{"formula": "NbS2Cl2", "sg": "C2/m", "case": "neutral chlorine vacancy, 30-atom host supercell, chemical potentials taken from the elemental phases", "xc": "PET-OMat-S+D3(BJ) (machine-learned potential)", "defect formation energy [eV]": 3.05}
{"formula": "InAlAsSb", "sg": "R3m", "case": "neutral antimony antisite on the aluminum site, 28-atom host supercell, chemical potentials taken from the elemental phases", "xc": "GGA-PBEsol", "defect formation energy [eV]": 0.50}
{"formula": "ordered GaSe0.75S0.25", "sg": "P3m1", "case": "neutral gallium vacancy (site 3 of 4), 32-atom host supercell, chemical potentials taken from the elemental phases", "xc": "LDA", "remark": "doubtful: it includes the strain energy of another functional's geometry", "defect formation energy [eV]": 2.74}
{"formula": "V2H", "sg": "I41/amd", "case": "neutral interstitial nitrogen, supercell of 24 atoms, under hydrogen-rich conditions", "xc": "GGA-PBEsol", "remark": "doubtful", "defect formation energy [eV]": -3.10}